We ran r2SCAN+rVV10 on the band of the Si-O stretch of O bonded to Ru and Si (one mode per cell) at the reacting site before the step O-Ru(C5H5)(CO)2* + H2O → O-Ru(OH)(CO)2* + CpH (earlier: RuCpEt(CO)2 binds at O-H and loses Et as C2H6) on α-cristobalite SiO$_2$(101) with a single-silanol density of 4.9 nm⁻² (slab model with a cell area of 1.6 nm²) (remark: not checked against measurements) and found that its infrared intensity per cell for polarization perpendicular to the surface is 250 km/mol.